Computed values

Crystal; Case; Theory; Remark; Result
methylated amorphous SiO2 (a model of SiOCH), with 2.8 Si-CH3 and 1.4 OH per nm², carrying the product of O-H* + Ru(EtCp)(dmpd) → O-Ru(EtCp)* + Hdmpd; H2 adsorbed, 1.45 nm² cell, gas at 10 Pa; transition-state theory on r²SCAN+rVV10; "not checked against measurements; one patch of a glass that a learned potential made; the precursor's own reaction is doubtful; the slab may have a lower form"; log10 of the equilibrium fractional coverage by the intact molecule, ignoring reactions (250 °C) -6.1
amorphous HfO2 with 6.7 OH per nm²; "(cyclopentadienyl)tris(dimethylamido)hafnium adsorbed on a full inhibitor layer of trimethoxy(propyl)silane (bound by Si(nPr)(OMe)3 + H* → SiC5H13O2* + CH4O; 2.5 per nm²), 1.19 nm² cell, gas at 10 Pa"; transition-state theory on rev-vdW-DF2//r²SCAN+rVV10; "not checked against measurements; one patch of a glass that a learned potential made; with estimated vibrations"; log10 of the equilibrium fractional coverage by the intact molecule, ignoring reactions (250 °C) -10.2
clean Ru(0001) surface; "HfI4 adsorbed on a full inhibitor layer of butylphosphonic acid (bound by BuPO3H2 → PC4H10O3* + ½ H2; 5.7 per nm²), less one molecule per cell,, 1.57 nm² supercell, gas pressure 10 Pa"; transition-state theory on r²SCAN+rVV10; "not checked against measurements; the reference layer relaxed to a lower form; with estimated vibrations"; log10 of the equilibrium fractional coverage by the intact molecule, ignoring reactions (250 °C) -10.1
bare TiN(100); "bis(tert-butylimido)bis(dimethylamido)molybdenum adsorbed on a full inhibitor layer of trimethoxy(propyl)silane (bound by Si(nPr)(OMe)3 → SiC5H13O2* + CH3O*; 1.7 per nm²), less one molecule per cell,, 1.78 nm² cell, gas at 10 Pa"; transition-state theory on optB88-vdW//r²SCAN+rVV10; "not checked against measurements; with estimated vibrations"; log10 of the equilibrium fractional coverage by the intact molecule, ignoring reactions (250 °C) -11.3
amorphous Al2O3 surface bearing 7.2 OH groups per nm²; "MoO2Cl2 adsorbed on a full inhibitor layer of trichloro(propyl)silane (bound by Si(nPr)Cl3 + H* → SiC3H7Cl2* + HCl; 2.7 per nm²), 1.11 nm² supercell, gas pressure 10 Pa"; transition-state theory on r²SCAN+rVV10; "not checked against measurements; one patch of a glass that a learned potential made; the slab has a lower form; with estimated vibrations"; log10 of the equilibrium fractional coverage by the intact molecule, ignoring reactions (400 °C) -7.9
bare W(110); "bis(cyclopentadienyl)dimethylhafnium adsorbed on a full inhibitor layer of (dimethylamino)trimethylsilane (bound by SiMe3(NMe2) → SiC5H14N* + ½ H2; 2.0 per nm²), 1.48 nm² cell, gas at 10 Pa"; transition-state theory on r²SCAN+rVV10; "not checked against measurements; with estimated vibrations"; log10 of the equilibrium fractional coverage by the intact molecule, ignoring reactions (250 °C) -8.5
β-Si3N4(0001) with 6.0 OH and 6.0 NH per nm²; bis(acetylacetonato)dioxomolybdenum adsorbed, 1.50 nm² cell, gas at 10 Pa; transition-state theory on optB88-vdW//r²SCAN+rVV10; "not checked against measurements; the slab has a lower form"; log10 of the equilibrium fractional coverage by the intact molecule, ignoring reactions (250 °C) -1.4
clean Mo(110) surface; "MoO2Cl2 adsorbed on a full inhibitor layer of benzaldehyde (bound by benzaldehyde → C7H5O* + ½ H2; 2.0 per nm²), 1.54 nm² supercell, gas pressure 10 Pa"; transition-state theory on r²SCAN+rVV10; "not checked against measurements; with estimated vibrations"; log10 of the equilibrium fractional coverage by the intact molecule, ignoring reactions (400 °C) 0.0
clean Cu(111) surface; "tetrakis(dimethylamido)hafnium adsorbed on a full inhibitor layer of methanesulfonic acid (bound by MeSO3H → CH3SO3* + ½ H2; 5.4 per nm²), less one molecule per cell,, 1.48 nm² supercell, gas pressure 10 Pa"; transition-state theory on r²SCAN+rVV10; "not checked against measurements; the inhibitors move aside, over an unknown barrier; the reference layer relaxed to a lower form; with estimated vibrations"; log10 of the equilibrium fractional coverage by the intact molecule, ignoring reactions (250 °C) -7.0
amorphous TiO2 with 4.1 OH per nm²; "MoO2Cl2 adsorbed on a full inhibitor layer of trimethoxy(propyl)silane (bound by Si(nPr)(OMe)3 + H* → SiC5H13O2* + CH4O; 2.0 per nm²), 1.46 nm² cell, gas at 10 Pa"; transition-state theory on rev-vdW-DF2//r²SCAN+rVV10; "not checked against measurements; one patch of a glass that a learned potential made; with estimated vibrations"; log10 of the equilibrium fractional coverage by the intact molecule, ignoring reactions (400 °C) -5.2